DFT results

GGA-PBEsol run on monoclinic HgZn4SeTe4 (#8), under 3 GPa finished: directionally averaged hole effective mass (harmonic mean) = 0.367 m₀
r2SCAN+rVV10 run on orthorhombic lanthanum tantalate (remark: doubtful) finished: directionally averaged hole effective mass (harmonic mean) = 2.538 m₀